DFT results

With r2SCAN, we obtain for Ba3CaMg (space group #221) a magnetisation of 0.017 T and a spin polarisation at Fermi level of 25 %.
Calculations on Pt2GaCrO8 (space group #65) with r2SCAN yield an electrons per atom (filled shells, Pt 5d) of 7.4, a band centre from the Fermi level (filled shells, Pt 5d) of -4.55 eV, an electrons per atom (filled shells, Ga 4s) of 0.5, a band centre from the Fermi level (filled shells, Ga 4s) of -6.92 eV, an electrons per atom (filled shells, Ga 4p) of 0.7 and a band centre from the Fermi level (filled shells, Ga 4p) of -5.15 eV.
Calculations on CaCu3Ge4O12 (space group #204) with r2SCAN yield an elastic constant (C11) of 429 GPa, an elastic constant (C12) of 137 GPa and an elastic constant (C44) of 136 GPa.
Calculations on Co5Zn2AlB2 (space group #127) with r2SCAN yield a volume of 10.1 Å³ per atom.